Simulation summary

K12Cd6Te11 (Cm) by r2SCAN => clamped-ion permittivity ε_∞ computed with the r2SCAN functional 4.81
triclinic Sr16Bi7PdPtSc7O48 (P-1, no. 2) by r2SCAN => elastic shear modulus 76 GPa, tensile modulus 193 GPa